First-principles data

Q: What does PBEsol give for HgK2GeSe4 (I-42m)?
A: The c33 is 68.01 GPa, the c44 is 6.74 GPa, the ν_VRH is 0.296, the longitudinal wave speed cL in a polycrystal is 2.707 km s⁻¹, the shear sound speed (polycrystalline) is 1.458 km s⁻¹ and the θD^el is 161.4 K.